According to HSE, the carbon–strontium complex ($\mathrm{C_{O}}$–$\mathrm{Sr_{Hf}}$) in monoclinic HfO$_2$ has an association energy for ($\mathrm{C_{O}}$-$\mathrm{Sr_{Hf}}$) (q = +2) formed from $\mathrm{C_{O}}$ (q = +4) + $\mathrm{Sr_{Hf}}$ (q = -2) (energy released on pairing) of 2.71 eV, an association energy for ($\mathrm{C_{O}}$-$\mathrm{Sr_{Hf}}$) (q = -1) formed from $\mathrm{C_{O}}$ (q = +1) + $\mathrm{Sr_{Hf}}$ (q = -2) (energy released on pairing) of 1.20 eV, an association energy for ($\mathrm{C_{O}}$-$\mathrm{Sr_{Hf}}$) (q = -2) formed from $\mathrm{C_{O}}$ (q = 0) + $\mathrm{Sr_{Hf}}$ (q = -2) (energy released on pairing) of 0.64 eV, an association energy for ($\mathrm{C_{O}}$-$\mathrm{Sr_{Hf}}$) (q = -3) formed from $\mathrm{C_{O}}$ (q = -1) + $\mathrm{Sr_{Hf}}$ (q = -2) (energy released on pairing) of -0.47 eV and an association energy for ($\mathrm{C_{O}}$-$\mathrm{Sr_{Hf}}$) (q = -4) formed from $\mathrm{C_{O}}$ (q = -2) + $\mathrm{Sr_{Hf}}$ (q = -2) (energy released on pairing) of -1.73 eV.